Q: What does DFT (PBE) give for Pb incorporated on the Al sublattice (PbAl) in CuZn2AlSe4 in #121 (1-in-4 replacement)?
A: The ΔE_sub is 2.06 eV.

Q: What does DFT (PBE) give for neutral interstitial C (C_i) in Ni4GeSi3 in #6 (cell size N_atoms = 32)?
A: The average DOS within approximately ±0.4 eV of the Fermi level is 0.343 states/eV per atom.

Task: estimate the r2SCAN meta-GGA result for Zn4ZrSnSiGeN8 in #1.
Answer: reciprocal of the direction-averaged inverse hole effective mass 0.677 m_0 and ΔH_mix relative to Zn4Sn2SiGeN8 (P1) and Zn4Zr2SiGeN8 (P1) 0.443 meV per atom

Q: What does PET-OMat-S (machine-learned potential) give for InGaPAs in #24?
A: The volume per atom is 25.0 A^3/atom.

Task: estimate the PET-MAD-S 1.6+D3(BJ) (machine-learned potential) result for BiSbI6 in #149.
Answer: formation energy per atom -0.72 eV atom⁻¹

Q: What does PBE+D3(BJ) give for a two-dimensional (2D) nanosheet of TlGaSSe in #156 (1-layer-thick film)?
A: The formation energy per atom is -0.28 eV atom⁻¹.

Task: estimate the DFT (PBE) result for the (010) facet of Li2TaNbO6 in #38 (13.3-Å-thick slab).
Answer: γ_surf 0.15 J m-2

Q: What does DFT (PBE) give for a neutral vacant Ti site (VTi) in ZrTiN2 in #187 (cell size N_atoms = 36)?
A: The average DOS within approximately ±0.4 eV of the Fermi level is 0.310 states/eV per atom.

Q: What does r2SCAN meta-GGA give for Pb substituting for Ga (site 5 of 5) in Ga5AlAs6 in P3m1 (1 in 15)?
A: The unit cell dimension a is 4.035 angstrom, the unit-cell edge length c is 19.89 angstrom, the average distance from the dopant site to its 4 nearest neighbors is 2.739 angstrom and the relative variation of the volume per atom is 2.696 %.

Task: estimate the DFT (PBE) result for Zn incorporated on the Ga sublattice (ZnGa) in CdGa2 in #164 (1-in-18 replacement) (remark: doubtful).
Answer: ΔE_sub 0.12 eV

Task: estimate the DFT (PBE) result for InAl2GaO6 in R3 (remark: doubtful).
Answer: reciprocal of the direction-averaged inverse hole effective mass 2.026 m_0

Task: estimate the PBE+D3(BJ) result for a two-dimensional (2D) nanosheet of InGaS2 in #164 (3-layer stack).
Answer: conduction-band effective mass 0.20 m_0

Task: estimate the r2SCAN+rVV10 result for I incorporated on the Se sublattice (ISe) (site 4 of 4) in a sheet of GeSb2Se4 (1-in-16 replacement) (remark: doubtful: the moment doesn't fit the electron count, so bands are partly filled on this k-mesh).
Answer: net spin magnetic moment per cell 0.778 Bohr magnetons and max. atomic spin moment m_s 0.083 Bohr magnetons

Q: What does DFT (PBE) give for the (11-20) facet of WSiC2 in #186 (6.2-Å-thick slab) (remark: doubtful: it includes the strain energy of another functional's geometry)?
A: The γ_surf is 1.99 J m-2.

Task: estimate the DFT (PBEsol) result for neutral W on the Nb site (WNb) in NbW2CN2 in #5 (cell size N_atoms = 24).
Answer: mean outward NN displacement Δr around the defect -0.021 angstrom and greatest distance moved by any host atom 0.025 angstrom

Task: estimate the rev-vdW-DF2 result for a two-dimensional (2D) nanosheet of TaMoSe4 in #8 (1-layer-thick film).
Answer: average DOS within approximately ±0.2 eV of the Fermi level 0.609 states/eV per atom